crystal, space group, system, functional, mean outward NN displacement Δr around the defect [Å], largest host-atom relaxation distance [Å]
monoclinic scandium orthoaluminate, C2/m, "neutral missing O atom (VO) (4-fold site), supercell size: 30 atoms", PBE, -0.057, 0.139
β-trisilicon tetranitride, -, "neutral missing N atom (VN) (site 2 of 2), supercell size: 28 atoms", PBEsol, -0.093, 0.095
orthorhombic elemental silicon, Cmcm, "neutral vacancy (VSi) (site 2 of 2), biaxially strained by +1% in the (11-20) plane, cell of 32 atoms", PBEsol, 0.420, 0.706
trigonal Ga4SeS3, P3m1, "neutral Ga on the Se site (GaSe), supercell size: 32 atoms", PBE+D3(BJ), -0.030, 0.149
trigonal SnTiS3Se, P3m1, "neutral Sn on the Se site (SnSe), supercell size: 24 atoms", PBE+D3(BJ), 0.066, 0.161
orthorhombic K2SbNbO6, Pmm2, "neutral missing Sb atom (VSb), supercell size: 40 atoms", PBEsol, 0.102, 0.138
stannite copper cadmium germanium selenide, -, "neutral missing Se atom (VSe), supercell size: 32 atoms", r²SCAN, 0.392, 0.832
monoclinic Al2Ga3InN6, Cm, "neutral missing N atom (VN) (next to 1 Al, 1 Ga and 2 In), supercell size: 36 atoms", PBE, -0.071, 0.247